DFT results

SnI4 (P-43m); r2SCAN+D3(BJ) (remark: without LO-TO splitting); highest phonon wavenumber at q = 0 (without LO–TO splitting) 204 cm⁻¹
fcc VH2; DFT-LDA; N(E) within ~0.2 eV of EF 0.451 states/eV per atom; average vF 3.592 10⁵ m/s
MoP2 (C2/m, no. 12), -1.5% (001) biaxial strain; GGA-PBE; distance from phosphorus to the furthest atom in its first coordination sphere 2.757 Å; lattice strain Δd/d0 of the (001) planes 0.923 %
PtPdS4, nanosheet, under an in-plane biaxial strain of +1.5%; PBE0@PBE; calculated Eg 2.37 eV